Calculated properties

α-Al2O3, oxygen self-interstitial, charge +1, C1 symmetry, atom: the defect's O, with 1 O and 1 Al as neighbours
functional: r²SCAN
bond angle O-O-Al: 109 degrees